Simulation summary

Crystal; Space group; Functional; Volume [Å3/atom]
TlI5; No. 2; r2SCAN+rVV10; 44
SrHfO3; Cmcm; GGA-PBE; 14
CaSi2H4I2; No. 42; rev-vdW-DF2; 21
NaICl4; No. 124; r²SCAN; 29